Computed values

Ru-site Ni (Ni_Ru) in Ba₂RuIrGa₆ [Fm3̄m] (1 of 4 replaced) was studied in DFT (PBEsol) (remark: doubtful), where its energy of substitution equals 0.46 eV.
Ge-site Bi (Bi_Ge) (site 1 of 5) in Sn₃Si₅C₃Ge₅ [Pm] (1 of 10 replaced) was studied in hybrid DFT (HSE06), where its energy of substitution equals 2.03 eV.
Ca-site Ba (Ba_Ca) in Ca₄Bi₆O₁₃ [Pm] (1 of 8 replaced) was studied in DFT (r2SCAN), where its energy of substitution equals 0.91 eV.
Mo-site Ir (Ir_Mo) in A15 Mo₃Si (1 of 24 replaced) was studied in DFT (PBEsol), where its energy of substitution equals 0.95 eV.
Within SOGGA, S-site As (As_S) (6-fold site) in CsUCuS₃ [Cmcm] (1 of 18 replaced) is found to have an energy of substitution of 1.72 eV.
Os substituting for Ru (site 1 of 3) in Ca2Ru3CoGe4 [P-4m2] (1 in 9) was studied in DFT (PBEsol) (remark: doubtful: it relaxed to a cell whose proportions differ from the given one's by over 8%), where its energy of substitution equals 0.66 eV.
Ag substituting for Ni (next to 4 Ni and 8 Pt) in NiPt [C2/m] (1 in 16) was studied in r²SCAN+rVV10 (remark: doubtful: it includes the strain energy of another functional's geometry), where its energy of substitution equals 0.63 eV.
Within PET-OMat-S (machine-learned potential), Al-site Ni (Ni_Al) in Ag₇Al [P4/mmm] (1 of 4 replaced) is found to have an energy of substitution of 0.95 eV.
Within r²SCAN+rVV10, Ni-site Zn (Zn_Ni) in Zr₃Ni [Cmcm] (1 of 6 replaced) is found to have an energy of substitution of 0.71 eV.
Within PET-OMAD-S (machine-learned potential), S-site Br (Br_S) (next to 3 Cd and 1 Mg) in MgCdSSe [Pm] (1 of 8 replaced) is found to have an energy of substitution of 0.35 eV.
Within hybrid DFT (HSE06), Se substituting for O (next to 2 Ru and 1 W) in RuWO5 [Amm2] (1 in 20) (remark: doubtful: the cell isn't fully relaxed) is found to have an energy of substitution of 3.20 eV.
P-site Se (Se_P) in InGa₂AlP₄ [I4̄] (1 of 16 replaced) was studied in DFT (PBEsol), where its energy of substitution equals 0.60 eV.
Al-site Pb (Pb_Al) (next to 6 Al, 2 Cu and 6 Ru) in Ru₅CuAl₆ [C2/m] (1 of 12 replaced) was studied in hybrid DFT (HSE06), where its energy of substitution equals 3.07 eV.
C substituting for Se (next to 1 Ti and 2 Zr) in ZrTiSe4 [P2/m] (1 in 16) was studied in MS-B86bl (remark: doubtful: it includes the strain energy of another functional's geometry), where its energy of substitution equals 4.01 eV.
Li substituting for Cu in Sr2Pt4CuAl3 [P-4m2] (1 in 4) was studied in hybrid DFT (HSE06), where its energy of substitution equals -0.55 eV.
Pt-site Ir (Ir_Pt) in Ca₃Pt₂In₃ [P31m] (1 of 6 replaced) was studied in r²SCAN+rVV10+SOC, where its energy of substitution equals 1.32 eV.
Within DFT (PBEsol), Na substituting for As in Ag3AsO4 [P-43n] (1 in 4) is found to have an energy of substitution of 4.02 eV.
Within r²SCAN+rVV10, Sn-site Al (Al_Sn) in ZrSnS₂Se₂ [P3̄m1] (1 of 4 replaced) (remark: doubtful: it includes the strain energy of another functional's geometry) is found to have an energy of substitution of -0.68 eV.
Fe-site Au (Au_Fe) in MnFe₂Si [Fm3̄m] (1 of 16 replaced) was studied in DFT (r2SCAN) (remark: doubtful: it includes the strain energy of another functional's geometry), where its energy of substitution equals 1.22 eV.
Within r²SCAN+rVV10, Sb substituting for Ge (site 2 of 4) in Sc2Nb3Ge3 [Amm2] (1 in 12) (remark: doubtful: it includes the strain energy of another functional's geometry) is found to have an energy of substitution of 0.46 eV.
Within DFT (r2SCAN), Zn substituting for Al (site 1 of 5) in Sr2AuAl7 [P4mm] (1 in 28) is found to have an energy of substitution of 0.03 eV.
Within PET-OMat-S (machine-learned potential), Ga substituting for Ti in Ti3AlC [Pm-3m] (1 in 24) is found to have an energy of substitution of 2.13 eV.
Cu-site Li (Li_Cu) (next to 8 In and 2 Ni) in NiAgCu₂In₈ [C222] (1 of 6 replaced) was studied in BEEF-vdW (remark: doubtful: it includes the strain energy of another functional's geometry), where its energy of substitution equals -0.50 eV.
Sb-site Sn (Sn_Sb) in YCd₂SbO₆ [R3] (1 of 4 replaced) was studied in DFT (PBEsol), where its energy of substitution equals 1.51 eV.
Co-site Zn (Zn_Co) in TaNbCo [Fmmm] (1 of 12 replaced) was studied in r²SCAN+rVV10, where its energy of substitution equals 0.78 eV.
Ga substituting for B (7-fold site) in NiB4 [R-3m] (1 in 52) was studied in SevenNet-l3i5 (machine-learned potential), where its energy of substitution equals -0.04 eV.
Ge-site As (As_Ge) in SrRh₂SiGe [I4mm] (1 of 5 replaced) was studied in MACE-MPA-0 (machine-learned potential), where its energy of substitution equals -0.17 eV.
Within DFT (r2SCAN), C-site N (N_C) (site 3 of 5) in Nb₂Si₃C₅ [P3m1] (1 of 20 replaced) is found to have an energy of substitution of -1.89 eV.
Within PET-OMat-S (machine-learned potential), Al-site Si (Si_Al) in In₂AlPSb₂ [I4̄m2] (1 of 5 replaced) is found to have an energy of substitution of 0.93 eV.
Se-site Te (Te_Se) in LaPd₄Se₂ [P4₂/mnm] (1 of 8 replaced) was studied in optB88-vdW (remark: doubtful: it includes the strain energy of another functional's geometry), where its energy of substitution equals 0.14 eV.
Within PET-OMat-S (machine-learned potential), Nb-site Ta (Ta_Nb) in KNaLaNbO₅ [P4/nmm] (1 of 4 replaced) is found to have an energy of substitution of -0.99 eV.
S substituting for O (site 2 of 5) in Lu2SiO5 [P21/c] (1 in 20) was studied in hybrid DFT (HSE06), where its energy of substitution equals 3.47 eV.